Formula  Symmetry  System  Theory  Remark  E_b(solute–vacancy), with E_b > 0 for attraction [eV]
dimolybdenum nitride  I4₁/amd  vacancy-mediated Ni diffusion, on the Mo sublattice, in a pair with one Mo vacancy  optB86b-vdW on r2SCAN geometries  not checked against measurements; the host's order may not be its lowest; the perfect host can distort, which makes this less sure; may not be converged with the cell's size  -0.14
molybdenum mononitride  Pnma  vacancy-mediated Co diffusion, Mo-site substitution plus Mo vacancy, b < c < a cell convention  optB86b-vdW on r2SCAN geometries  not checked against measurements; the perfect host can distort, which makes this less sure  -0.05
titanium(III) nitride  Fm3̄m  vacancy-mediated Al diffusion, on the Ti sublattice, in a pair with one Ti vacancy  optB86b-vdW on r2SCAN geometries  not checked against measurements  0.11
NiAl  Pm-3m  Li migration by the vacancy mechanism, on Al's site, paired with a vacancy of Al  optB86b-vdW on r2SCAN geometries  not checked against measurements  0.01